First-principles data

At the PBEsol level, monoclinic Zn$_5$CdS$_3$Se$_3$ [Cm, #8] shows a minimum first-shell coordination distance d$_{min}$ of Zn of 2.312 Å and a distance from zinc to the furthest atom in its first coordination sphere of 2.456 Å. According to HSE06, orthorhombic Sc$_2$Ag$_2$TeSe$_3$ [Fmm2, #42] (same cell size and shape as Ag$_2$In$_2$TeSe$_3$) has a calculated minimum vertical band gap of 2.081 eV. At the PBE level, a sheet of Sn2SSe (+1.6% uniaxial strain in its plane, at right angles to a shortest lattice vector) shows a calculated minimum vertical band gap of 1.223 eV. According to WC, HfZrTi2O8 [Pm] has a calculated VBM–CBM gap of 2.82 eV. According to CHGNet 0.3.0+D3(BJ) (machine-learned potential), monoclinic Rb$_{12}$IClBr$_{10}$ [C2/m, #12] has a V/N of 35.6 Å³ per atom. At the LDA level, tetragonal Cu$_3$AsSe$_4$ [I$\bar{4}$2m, #121] (+1% (001) biaxial strain) shows a V/N of 20.6 Å³ per atom. At the MACE-MPA-0 (machine-learned potential) level, MnFeNi6 [Pmm2] shows a V/N of 11.3 Å³ per atom. According to PBE, rhombohedral Zr$_2$Hf$_2$CN$_3$ [R$\bar{3}$m, #166] (+1.5% (0001) biaxial strain) has a V/N of 12.4 Å³ per atom. At the PBEsol level, orthorhombic InGa$_2$P$_2$As [Imm2, #44] shows a heat of formation of -0.30 eV/atom. According to Tersoff (force field), hexagonal-diamond Ge [P63/mmc] (-2.4% biaxial strain in the (10-10) plane, other dimensions held) has a frequency of the lowest Γ-point optical mode (negative values denote imaginary frequencies) of 108.9 cm⁻¹. According to PBE, BaSc2HfO6 [R32] has a calculated VBM–CBM gap of 2.91 eV. At the LDA level, monoclinic Cd$_4$SSe$_2$Te [Pm, #6] (-1% (001) biaxial strain) shows an E(ε) − E(0) of 1.307 meV/atom and a mean in-plane stress (negative in compression) of -0.743 GPa.